Calculated properties

DFT-HSE06 run on CdSiP2 [P41212] finished: calculated bandgap = 1.91 eV [experimental value: CdSiP2 (chalcopyrite, I-42d): band gap = 2.2 eV (298 K)]
DFT-r2SCAN run on LaBiAl2O6 (lanthanum bismuth aluminum oxide) [R3, No. 146] finished: cell volume per atom = 10.9 Å³ per atom
HSEsol run on AgIn8Al7O24 [P-6m2] finished: ΔH_f = -2.22 eV atom⁻¹
DFT-r2SCAN run on NbMnCo3Si [R3m], (10-17) surface finished: γ_surf = 2.58 J/m²